in-plane Ar diffusion at the Rh(111)/TiN(111) coincidence interface (Ti-terminated TiN), periodic interface cell with 16:13 surface cells, 13.9° between the lattices, TiN strain -0.4% × -0.4%
functional: RPBE
remark: the same calculation in r2SCAN missed its lab check; an idealized interface
E(substitutional Ar) − E(most stable Ar state there): 0.00 eV
E(Ar_Rh + V_Rh pair) − E(most stable Ar state there): 0.24 eV

argon interfacial diffusion at the coincidence-lattice interface of Ru(0001) against Ti-terminated TiN(111), periodic interface cell with 16:13 surface cells, 13.9° between the lattices, TiN strain 0.3% × 0.3%
functional: RPBE
remark: the same calculation in r2SCAN missed its lab check; an idealized interface
E(substitutional Ar) − E(most stable Ar state there): 0.11 eV
E(Ar_Ru + V_Ru pair) − E(most stable Ar state there): 0.00 eV